DFT results

We ran PBE on orthorhombic Li$_{4}$GeS$_{3}$O (Cmc2$_{1}$, No. 36) and found that its electron band mass is 0.83 m₀.